Calculated properties

1. strontium aluminum silicide (SrAlSi) (No. 187): DFT (PBEsol) Allen–Dynes logarithmic average frequency 12.9 meV, London magnetic penetration depth of the defect-free crystal 65 nm, superconducting coherence length in the clean limit 100 nm, relative spread of the superconducting gap Δ<sub>k</sub> across the Fermi surface 55 %, λ⟨ω²⟩ 221 meV²
2. BaPtSn<sub>3</sub> intermetallic (No. 107): DFT (PBEsol) Allen–Dynes logarithmic average frequency 10.2 meV, λ⟨ω²⟩ 48 meV²
3. CaNiGeH (P4/nmm): DFT (PBEsol) Allen–Dynes logarithmic average frequency 12.6 meV, London magnetic penetration depth of the defect-free crystal 52 nm, superconducting coherence length in the clean limit 4990 nm, λ⟨ω²⟩ 201 meV²
4. Chevrel-phase Mo<sub>6</sub>AgS<sub>8</sub>: DFT (PBEsol) Allen–Dynes logarithmic average frequency 17.5 meV, London magnetic penetration depth of the defect-free crystal 153 nm, superconducting coherence length in the clean limit 23 nm, relative spread of the superconducting gap Δ<sub>k</sub> across the Fermi surface 23 %, λ⟨ω²⟩ 417 meV²
5. L21 AlZrNi<sub>2</sub>: DFT (PBEsol) Allen–Dynes logarithmic average frequency 9.6 meV, London magnetic penetration depth of the defect-free crystal 61 nm, superconducting coherence length in the clean limit 47 nm, relative spread of the superconducting gap Δ<sub>k</sub> across the Fermi surface 42 %, λ⟨ω²⟩ 153 meV²
6. La2TeI2 (R-3m): DFT (PBEsol) Allen–Dynes logarithmic average frequency 7.3 meV, London magnetic penetration depth of the defect-free crystal 85 nm, superconducting coherence length in the clean limit 3193 nm, λ⟨ω²⟩ 39 meV²
7. rocksalt LaTe (No. 225): DFT (PBEsol) Allen–Dynes logarithmic average frequency 8.5 meV, London magnetic penetration depth of the defect-free crystal 47 nm, superconducting coherence length in the clean limit 2985 nm, λ⟨ω²⟩ 49 meV²
8. ruthenium boride (RuB<sub>3</sub>) (No. 187): DFT (PBEsol) Allen–Dynes logarithmic average frequency 35.5 meV, London magnetic penetration depth of the defect-free crystal 37 nm, superconducting coherence length in the clean limit 129 nm, relative spread of the superconducting gap Δ<sub>k</sub> across the Fermi surface 115 %, λ⟨ω²⟩ 1580 meV²